DFT results

compound; symmetry; case; functional; remark; result
monoclinic Ag₂CO₃(0 0 1) surface; -; 5.0 Å slab; HSE06@PBE; -; ionization potential (IP) 6.9 eV
Ga₂In₂TeSe₃; Fmm2, no. 42; -; PET-OMAD-S (machine-learned potential); doubtful: the cell and its end members may not have kept one structure; InGaSe₂–InGaTe₂ mixing energy (I4/mcm endmembers as reference) 9.412 meV atom⁻¹
CsI; Fm3̄m, no. 225; neutral point defect Vac_Cs, Cs-rich case, periodic cell with 32 atoms; PBEsol+D3(BJ); doubtful: it includes the strain energy of another functional's geometry; energy of formation 4.8 eV
HfTiCN; R3m, no. 160; point defect S_C, on 1 of 7 sublattice sites; GGA-PBEsol; -; mean density of states in a window of roughly ±0.4 eV centred on E_F 0.300 states/eV per atom
Al₂GaYO₆; R3, no. 146; -; MACE-MPA-0+D3(BJ) (machine-learned potential); -; "transverse sound velocity v_t of the polycrystalline aggregate 4.126 km s⁻¹; Debye temperature from elastic constants 634.3 K"
Si3Ge3N8; R-3m; -; HSE06@PBE; -; calculated energy band gap 3.9 eV
AlY₂Si₂; C2/m, no. 12; neutral point defect Vac_Al, 35-atom host supercell, chemical potentials taken from the elemental phases; MACE-MPA-0 (machine-learned potential); -; energy of formation 1.7 eV
Sn2GeTe6; -; sheet; GGA-PBE; -; "average nearest-neighbor distance ⟨d_NN⟩ 2.902 Å; thickness d from the bottommost to the topmost atom 3.611 Å; cell length a 3.984 Å; length of lattice vector b 21.08 Å; average distance between Te and its 3 nearest neighbours 2.924 Å"
WTaS₄; P6̄m2, no. 187; neutral point defect Vac_W, 24-atom host supercell, chemical potentials taken from the elemental phases; PET-MAD-S 1.6 (machine-learned potential); doubtful: it includes the strain energy of another functional's geometry; energy of formation 5.6 eV
ScVTa2O8; Imm2; -; RPBE; -; largest atomic spin magnetic moment 1.756 Bohr magnetons
CaC2-type LaC₂; -; point defect S_C, on 1 of 16 sublattice sites; GGA-PBEsol; -; substitutional energy -1.0 eV
TiZrO₄(0 0 1) surface; P2/c, no. 13; 5.1 Å slab; HSE; doubtful: the cells may differ in a second way, such as a distortion that only some of them made, so their differences needn't come from the stated change; ionization potential (IP) 6.9 eV